Within rev-vdW-DF2, an adlayer of HCOO on Ni(111) (0.85 nm² cell) is found to have a WF at 8.3 per nm² of 5.01 eV, a mean Bader charge per adsorbate at 8.3 per nm² of -0.55 e, a WF at 9.4 per nm² of 5.78 eV and a mean Bader charge per adsorbate at 9.4 per nm² of -0.55 e.
Within HSE06 ΔSCF on r2SCAN+rVV10 geometries, a Si atom (in C4H13N2Si; bonded to H and 2 N, and to O of the surface) of reacted SiH(NMe2)3 (split into C4H13N2Si (on O) and C2H6N (on Si)) on dehydrated a-SiO2 surface carrying free OH groups (1.4 per nm²) alongside strained, exposed Si atoms (0.69 nm⁻² coverage) (remark: its lab check passed, but had no case like this; one small patch, and a learned potential made the glass; the surface is metastable, as it has a lower form; other products may be lower) is found to have a BE(Si 2p3/2) relative to E_vac of the surface prior to adsorption (single-line experimental calibration) of 107.18 eV and a Si 2p3/2 chemical shift referenced to the substrate's own Si 2p3/2 line of -1.68 eV.